Calculated properties

Calculations on zirconium-site gallium adjacent to zirconium-site germanium in baddeleyite (zirconium oxide) (charge -3, atom: Ga with 6 O at 1.93 to 2.31 Å, part of the defect) with HSE06 ΔSCF on r2SCAN geometries (remark: such values missed their lab check, which had only other elements) yield a Ga 2p binding energy minus that of gallium substituting for zirconium in charge state -1 of -0.48 eV. Calculations on Ar bound to the Ir vacancy in iridium(IV) oxide (P42/mnm) (Ar coordinated by 6 O) with RPBE on rescaled r2SCAN geometries (remark: not checked against measurements) yield an E_b of interstitial Ar to the vacancy (no ZPE, E_b > 0 for attraction) of 4.17 eV and an energy released when the vacancy captures an interstitial Ar atom (positive if exothermic, with r²SCAN zero-point correction) of 4.18 eV. Calculations on an In atom (bonded to 6 O; 2.75 Å from the defect) at interstitial H (charge -1; as a hydroxyl; nearest metals Zn at 2.5 Å, In at 2.5 Å, Zn at 2.5 Å, Zn at 2.6 Å and In at 2.7 Å) in a-InGaZnO (In:Ga:Zn = 2:1:3) with r2SCAN meta-GGA (remark: not checked against measurements; a learned potential made the glass; it may ionize in a larger cell; metals trap two of the electrons, and in HSE06 such forms are almost never as stable as charge +1; without the cell's charged background, about 0.2 eV higher per unit of positive charge; with the core hole its sign may differ) yield an In 1s XPS binding energy shift (initial-state approximation) referenced to the mean of all In sites in the defect-free film of 0.14 eV and an initial-state chemical shift of the In 1s XPS binding energy from the same atom's defect-free value of 0.00 eV. Calculations on the aqueous-phase complexation reaction Zr(OH)4(H2O)2 + C4H6O5 ⇌ Zr(C4H4O5)(OH)2(H2O)2 + 2 H2O (ligand, in any protonation state: L-malate) with ωB97M-V/SMD//B3LYP-D4 with 12 explicit outer waters plus a DLPNO-CCSD(T) correction found without them (remark: not checked against measurements, and ωB97M-V/SMD's mean absolute error on binding constants is 2.5 log units) yield a log K value for the reaction at 25 °C of 8.6. Calculations on anatase TiO2 with 2 Y for Ti and 1 Mo for Ti in 16 formula units (lowest arrangement found, stress-free, space group P1, the ideal anatase cell's axes a ≤ b) with DFT-LDA (remark: the same calculation in PBEsol on the r2SCAN+rVV10 structure missed its lab check) yield an a-axis high-frequency permittivity ε_∞ of 6.33, a high-frequency relative permittivity ε_∞ in the b direction of 6.27 and an ε_∞ (E ∥ c) of 5.78. With PBEsol ΔSCF on r2SCAN geometries, we obtain for aluminum-site magnesium adjacent to aluminum-site scandium in aluminium nitride (charge -1, atom: N with 2 Al at 1.83 Å, 1 Sc at 2.00 Å and 1 Mg at 2.04 Å, 2.0 Å from the defect) (remark: such values missed their lab check) an E_B(N 1s) − E_B(N 1s, perfect crystal) of -1.37 eV. Calculations on In on Ga's site next to Li on Ga's site in wurtzite GaN (P63mc) (charge 0, spin 1, about C1 symmetry, nucleus: Ga with 4 N at 1.93 to 1.95 Å, 3.32 Å from the atom with the most spin) with r2SCAN on HSE06 geometries (remark: the isotropic part lacks core polarization; in a test radical the isotropic part was over 25% off the all-electron value) yield a gallium-69 contact hyperfine constant of -48.1 MHz and a dipolar hyperfine coupling T(⁶⁹Ga) (A∥ = A_iso + 2T) of -0.64 MHz. Calculations on the loss of H⁺ from [Au(C2H7NO)(H2O)]⁺ to give [Au(C2H7NO)(OH)] in water (ligand, in any protonation state: ethanolamine) with LC-ωPBE-D3(BJ)/SMD//B3LYP-D4 with no outer waters and a literature proton hydration energy (remark: the same calculation in ωB97M-V/SMD missed its lab check; the method's mean absolute error on like measurements is 4.1 log units) yield a −log₁₀ K_a (T = 25 °C) of 6.1. Calculations on an In atom (bonded to 5 O; 3.64 Å from the defect) at an O vacancy holding one H (charge +1; as H on metal; the missing O was bonded to 1 In, 1 Ga and 1 Zn; nearest metals Ga at 1.8 Å, Zn at 1.9 Å, In at 2.3 Å, Ga at 3.2 Å and Ga at 3.5 Å) in a-InGaZnO (In:Ga:Zn = 3:2:1) with r2SCAN meta-GGA (remark: not checked against measurements; a learned potential made the glass; without the cell's charged background, about 0.2 eV higher per unit of positive charge; with the core hole its sign may differ) yield an In 1s XPS binding energy shift (initial-state approximation) referenced to the mean of all In sites in the defect-free film of 0.39 eV and an initial-state chemical shift of the In 1s XPS binding energy from the same atom's defect-free value of 0.31 eV. Calculations on aluminum-site silicon adjacent to interstitial hydrogen in aluminium arsenide (charge 0, atom: Si with 1 H at 1.55 Å and 4 As at 2.39 to 2.84 Å, part of the defect) with HSE06 ΔSCF on r2SCAN geometries (remark: such values missed their lab check; one k-point can split like atoms by about 0.3 eV; the frozen core may make Si's shifts 10 to 20% too large) yield a Si 2p binding energy minus that of silicon substituting for aluminum in charge state +1 of -0.74 eV. Calculations on scandium and tungsten co-doped HfO2, monoclinic P21/c polymorph, 12.5% and 6.25% of cation sites respectively (0 GPa, Hf26Sc4W2O64 quasirandom supercell, single configuration) with r2SCAN+rVV10 yield a mean net Bader charge of Sc of 2.13 e, a mean net Bader charge of Hf of 2.72 e, a mean net Bader charge of W of 3.13 e and a mean net Bader charge of O of -1.34 e. Calculations on a lone Nb ad-atom on Al(111) with transition-state theory on RPBE with r2SCAN+rVV10's prefactor (remark: the same calculation in r2SCAN+rVV10 missed its lab check on barriers; functionals disagree on its spin) yield a hopping rate per path in the easiest direction at 25 °C of 9.6e+09 s⁻¹, a hopping rate per path in the easiest direction at 100 °C of 2.9e+10 s⁻¹ and a hopping rate per path in the easiest direction at 250 °C of 1.1e+11 s⁻¹.